Computed values

GGA-PBE run on NaGeNO (No. 29) (remark: doubtful) finished: orientationally averaged effective hole mass (harmonic average) = 3.040 m_0
GGA-PBE run on Sn3PbBa2O9 (No. 123), under 7.5 GPa (remark: doubtful) finished: orientationally averaged effective hole mass (harmonic average) = 1.452 m_0
r²SCAN run on Zn3HgSe2Te2 (No. 6) (remark: doubtful) finished: orientationally averaged effective hole mass (harmonic average) = 0.473 m_0
r²SCAN run on NbTaMgO6 (No. 113), (100) in-plane biaxial strain of -3% finished: orientationally averaged effective hole mass (harmonic average) = 3.220 m_0
r²SCAN run on ordered CdTe0.25S0.75 (No. 215) finished: orientationally averaged effective hole mass (harmonic average) = 0.294 m_0
revPBE run on BiLiO3 (No. 148) finished: orientationally averaged effective hole mass (harmonic average) = 3.673 m_0, isotropic shear modulus μ (Hill approximation) = 20.22 GPa, Young's modulus (Voigt–Reuss–Hill average) = 53.85 GPa, elastic stiffness constant C11 = 139.2 GPa, elastic stiffness constant C12 = 63.49 GPa
GGA-PBEsol run on Sb2O5 (No. 14), (100) in-plane biaxial strain of +1.6% (remark: doubtful: this method may have relaxed the cell to another structure than the given one) finished: orientationally averaged effective hole mass (harmonic average) = 0.839 m_0
r²SCAN run on Li6NBr3 (No. 87), -4.5% strain applied along the [100] axis (remark: doubtful) finished: orientationally averaged effective hole mass (harmonic average) = 2.599 m_0
GGA-PBE run on orthorhombic tridymite (SiO2) (No. 20) (remark: doubtful) finished: orientationally averaged effective hole mass (harmonic average) = 2.405 m_0
GGA-PBE run on ScY3O6 (No. 156), lattice fixed to that of La3ScO6 (remark: doubtful) finished: orientationally averaged effective hole mass (harmonic average) = 1.231 m_0
LDA run on GeC (No. 156), (0001) in-plane biaxial strain of -3% finished: orientationally averaged effective hole mass (harmonic average) = 0.507 m_0
GGA-PBEsol run on Hf2N2O (No. 139) (remark: doubtful) finished: orientationally averaged effective hole mass (harmonic average) = 0.548 m_0
LDA run on ordered MgTe0.25Se0.75 (No. 160), (0001) in-plane biaxial strain of -1% finished: orientationally averaged effective hole mass (harmonic average) = 0.434 m_0, E_strain = 1.389 meV atom⁻¹, mean biaxial stress (tension positive) = -0.836 GPa
GGA-PBEsol run on rock-salt SrS finished: orientationally averaged effective hole mass (harmonic average) = 0.503 m_0
r²SCAN run on Na5F3Cl2 (R-3m), at 3 GPa finished: orientationally averaged effective hole mass (harmonic average) = 1.179 m_0
LAK run on α-Sr3P2O8 (No. 166), +1% strain applied along the [11-20] axis finished: orientationally averaged effective hole mass (harmonic average) = 2.171 m_0, E_strain = 0.575 meV atom⁻¹, σ (uniaxial, tension positive) = 1.207 GPa
LDA run on AlN (No. 194) finished: orientationally averaged effective hole mass (harmonic average) = 1.863 m_0
PBE+D3 run on LiBaGaP2 (I-4m2), -1% uniaxial strain along [001] finished: orientationally averaged effective hole mass (harmonic average) = 0.253 m_0, E_strain = 0.556 meV atom⁻¹, σ (uniaxial, tension positive) = -0.802 GPa
r²SCAN run on Ge2ZrHfO6 (No. 38), lattice fixed to that of Ge2ZrTiO6 finished: orientationally averaged effective hole mass (harmonic average) = 0.760 m_0
vdW-DF-cx run on TiSiO4 (No. 51), (001) in-plane biaxial strain of +2.25% (remark: doubtful) finished: orientationally averaged effective hole mass (harmonic average) = 1.317 m_0
r²SCAN run on Ti2PbBaO6 (No. 123) (remark: doubtful) finished: orientationally averaged effective hole mass (harmonic average) = 1.096 m_0
GGA-PBEsol run on Zn3SeTe2 (No. 119), +2.4% strain applied along the [001] axis finished: orientationally averaged effective hole mass (harmonic average) = 0.179 m_0, E_strain = 2.068 meV atom⁻¹, σ (uniaxial, tension positive) = 1.092 GPa
PBEsol+D3 run on AlIn2N3 (No. 36), biaxially strained by +2.25% in the (100) plane, cell otherwise fixed finished: orientationally averaged effective hole mass (harmonic average) = 0.220 m_0, E_strain = 15.03 meV atom⁻¹, mean biaxial stress (tension positive) = 7.434 GPa
GGA-PBEsol run on GaNbO4 (Pmc21) finished: orientationally averaged effective hole mass (harmonic average) = 3.685 m_0, isotropic shear modulus μ (Hill approximation) = 19.48 GPa, Young's modulus (Voigt–Reuss–Hill average) = 47.15 GPa
GLLB-SC run on Ga2HgS4 (No. 40) finished: orientationally averaged effective hole mass (harmonic average) = 0.546 m_0
GGA-PBEsol run on TaBiPb2O6 (No. 38) finished: orientationally averaged effective hole mass (harmonic average) = 0.592 m_0
GGA-PBEsol run on YGaAlN3 (Cm), -1.5% uniaxial strain along [100] finished: orientationally averaged effective hole mass (harmonic average) = 1.193 m_0
GGA-PBE run on Sn3Ge3N8 (R3), +0.8% biaxial strain in the (0001) plane (remark: doubtful) finished: orientationally averaged effective hole mass (harmonic average) = 1.636 m_0
AM05 run on Al2ScIn3N6 (No. 157), -0.8% strain applied along the [11-20] axis finished: orientationally averaged effective hole mass (harmonic average) = 0.534 m_0, E_strain = 0.451 meV atom⁻¹, σ (uniaxial, tension positive) = -1.312 GPa
GLLB-SC run on PtSnS4 (No. 10) finished: orientationally averaged effective hole mass (harmonic average) = 0.535 m_0
r²SCAN run on Li3N (P6/mmm), -0.5% biaxial strain in the (0001) plane finished: orientationally averaged effective hole mass (harmonic average) = 1.401 m_0, E_strain = 0.626 meV atom⁻¹, mean biaxial stress (tension positive) = -0.984 GPa
WC run on HfSi2O6 (No. 21), (100) in-plane biaxial strain of -2.4% (remark: doubtful) finished: orientationally averaged effective hole mass (harmonic average) = 2.507 m_0